Formula, System, Method, Remark, "Ir 4f7/2 binding energy (referenced to the Fermi level, calibrated to one measured line) [eV]", Iridium 4f7/2 core-electron binding energy shift (ΔCEBE) from the same level in the substrate [eV]
bare Ir(111) surface, "surface Ir atom (bonded to 9 Ir, and to I of the adsorbate; 0.1 Å above the adsorbate-free surface's top heavy atom) beside intact adsorbed HI, at a coverage of 0.98/nm²", PBEsol ΔSCF on r2SCAN+rVV10 geometries, "its lab check passed, but had no case like this; at best metastable, as a reacted form is lower", 60.58, -0.23